DFT results

Within PBE, IrPS (Pca21) is found to have an average volume per atom of 15 Å^3/atom.
Ba2SrNb2O8 (C2/m) was studied in r2SCAN, where its calculated E_g equals 5.2 eV.
Hg5O4I2 (C2/m) was studied in r2SCAN+D4, where its average volume per atom equals 25 Å^3/atom.
K2CuAuBr6 (P21/c) was studied in HSE06, where its calculated E_g equals 0.8 eV.
Bi2MnFeO6 (C2/m) was studied in r2SCAN+U, where its ΔH_f equals -1.6 eV per atom.
ordered PdIn0.75Ga0.25 (Pm-3m) was studied in r2SCAN, where its mass per unit volume equals 9.04 g/cc, its energy above the convex hull of competing phases equals 305 meV/atom, its cohesion energy equals 3.59 eV per atom and its DOS at the Fermi level equals 0.38 per eV per atom.
Y2TlN (P6_3/mmc) was studied in r2SCAN, where its bulk modulus B_0 equals 91 GPa.
Within r2SCAN, Y2RuZn3 (R-3m) is found to have a mass per unit volume of 7.25 g/cc, an energy above the convex hull of competing phases of 9 meV/atom, a cohesion energy of 3.57 eV per atom and a DOS at the Fermi level of 0.53 per eV per atom.
Within r2SCAN, KReCl5 (C2/c) is found to have an average volume per atom of 29 Å^3/atom.
Cu2MgAl2Te5 (Cm) was studied in r2SCAN, where its mass per unit volume equals 4.90 g/cc and its cohesion energy equals 3.33 eV per atom.
Mn4Al (P2_13) was studied in r2SCAN, where its net spin moment equals 0.0 μB/atom.
CaMoO3 (Imma) (double counting: following, kelvin: 600) was studied in PBEsol+DMFT at 600 K, paramagnetic, where its DMFT spectral gap in the paramagnetic state equals 0.0 eV, its DMFT mass enhancement equals 2.0, its electronic specific heat coefficient γ per formula unit from dynamical mean-field theory equals 14.0 mJ/(mol K²), its largest long-lived local moment of the paramagnet along a single axis from dynamical mean-field theory equals 0.9 μ_B and its largest DMFT instantaneous on-site magnetic moment (z component) equals 1.89 μ_B.
MgMn2O4 (Imma) was studied in PBE, where its mass per unit volume equals 4.45 g/cc, its energy above the convex hull of competing phases equals 13 meV/atom, its cohesion energy equals 5.07 eV per atom and its DOS at the Fermi level equals 0.04 per eV per atom.
Fe2HfBr10 (P-1) was studied in r2SCAN+rVV10, where its mass per unit volume equals 4.82 g/cc, its energy above the convex hull of competing phases equals 3 meV/atom and its cohesion energy equals 3.43 eV per atom.
NbNiAl (Cmcm) was studied in r2SCAN+rVV10 (remark: the magnetic order is undecided), where its net spin moment equals 0.3 μB/atom.
NiFe4Ti3O12 (P1) was studied in r2SCAN+U, where its ΔH_f equals -2.3 eV per atom.